Calculated properties

HoInTe2 (space group No. 166); r2SCAN+rVV10; heat of formation -1.13 eV/atom
YAsTe (space group No. 62); the study of doping limits (r2SCAN+rVV10, against HSE06's band edges); E_CBM − E_pin for n-type doping -0.39 eV; p-type pinning energy relative to the VBM -0.60 eV; lesser of the p-type doping limit above E_V and the n-type doping limit below E_C -0.60 eV